First-principles data

| Crystal | System | Functional | Remark | r(Si···H) of the scissile bond in the transition structure [Å] | Magnitude of the imaginary frequency at the transition state in the rigid-slab approximation [cm⁻¹] | net adsorbate charge at the transition state from Bader analysis [e] | ZPVE correction to the forward barrier height [eV] |
|---|---|---|---|---|---|---|---|
| decomposition of SiH3Cl* to SiH2Cl* + H* over silicon-terminated tetragonal MoSi2(112) with preadsorbed bromine (6.5 atoms/nm²) | in-plane cell area 1.24 nm² | rev-vdW-DF2 | the layer has a lower arrangement that the search missed; the barrier may be too high, as the path starts above the reactants' lowest state; the surface itself rearranges; the layer rearranges into a higher form than its reference, and a lower one may exist | 1.73 | 70 | -0.22 | -0.04 |
| dissociation of adsorbed SiH2I2 into adsorbed SiHI2 and adsorbed H on the Si-terminated (011) surface of MnP-type RhSi (b < a < c setting) precovered with 10.1 F per nm² | in-plane cell area 1.58 nm² | rev-vdW-DF2 | the layer has a lower arrangement that the search missed; the barrier may be too high, as the path starts above the reactants' lowest state; the surface itself rearranges; counts from the reactant's rearranged layer; the top may be too high, as its layer is in a higher form than the reactant's; may include a further rebuilding of the surface | 1.61 | 32 | 0.42 | -0.07 |
| the reaction SiH2I2* → SiHI2* + H* on Ni/Si-terminated NiSi(111) precovered with 8.6 CO per nm² | 1.16 nm² cell | rev-vdW-DF2 | the surface itself rearranges; the layer rearranges into a higher form than its reference, and a lower one may exist; the barrier may be too low, as DFT didn't follow the whole path | 1.98 | 370 | 0.09 | -0.07 |
| Si3H8(ads) → SiH3SiHSiH3(ads) + H(ads) over Cl-precovered (7.2 per nm²) Ru/Si-terminated RuSi(110) of the CsCl type | in-plane cell area 0.97 nm² | rev-vdW-DF2 | the barrier may be too high, as the path starts above the reactants' lowest state; the surface itself rearranges | 2.53 | 426 | 0.46 | 0.00 |
| elementary step *Si3H8 → *SiH3SiHSiH3 + *H on Si-terminated C54-TiSi2(111) in the presence of 10.3 preadsorbed CH3 per nm² | in-plane cell area 1.36 nm² | rev-vdW-DF2 | the layer has a lower arrangement that the search missed; the surface itself rearranges; the layer rearranges into a lower form than its reference; may include a further rebuilding of the surface; the barrier may be too low, as DFT didn't follow the whole path | 2.38 | 523 | -0.77 | -0.07 |
| elementary step SiH2Cl2* → SiHCl2* + H* on the F-precovered (5.1 per nm²) Si-terminated IrSi(011) surface, axes b < a < c | in-plane cell area 1.57 nm² | rev-vdW-DF2 | - | 1.65 | 54 | 0.19 | 0.00 |
| elementary step SiH2Cl2* → SiHCl2* + H* on CoSi2(111) (Si termination) with CO pre-adsorbed at 3.6 per nm² | in-plane cell area 1.12 nm² | rev-vdW-DF2 | - | 1.73 | 515 | -0.26 | -0.07 |
| the reaction SiH* → H* + Si* on Si/Ti-terminated Ti5Si3(0001) | - | rev-vdW-DF2 | the program warned about an electronic state; the barrier may be too low, as DFT didn't follow the whole path | 2.11 | 233 | -1.06 | -0.05 |
| SiHF* → SiF* + H* on Si-terminated ZrSi2(021) (c < a < b) | - | rev-vdW-DF2 | the barrier may be too low, as DFT didn't follow the whole path | 1.84 | 229 | -0.53 | -0.09 |